Crystal; Space group; System; Theory; Remark; Result
Pb2HgO2Cl2; C2/m; (110) surface, 11.0 Å film; HSE03; -; calculated Eg^dir 3.434 eV
IrNiO4; I41md; -; r2SCAN; doubtful; "elastic tensor component C44 91.27 GPa; polycrystalline Poisson's ratio ν (Hill average) 0.318; longitudinal sound velocity vl (polycrystalline) 6.317 km/s; aggregate shear-wave velocity VS 3.266 km/s; θD from elastic constants 507.0 K"
Ta2S; P4/nmm; sheet, 1 ML; r2SCAN+SOC; -; calculated electronic band gap 0.00 eV
Al8P5As3; Cm; -; r2SCAN; -; "a 13.57 angstrom; b lattice parameter 15.67 angstrom; c 12.88 angstrom"
Cs2PdHgBr6; I4/mmm; Br-site S (SBr) (next to 1 Pd), 1 out of 24; r2SCAN; -; ΔE_sub 2.00 eV
Ba2CuP2O8; C2/m; (001) slab, 6.6 Å thick film; HSE06; not the ground state; net magnetization 0.08 μB per atom
Ga2BN3; Imm2; (100) slab, 8.8 Å thick film; LDA; -; surface energy per unit area 1.74 J/m2
TaNbAsP; Cm; -; r2SCAN; -; ΔEf -0.88 eV atom⁻¹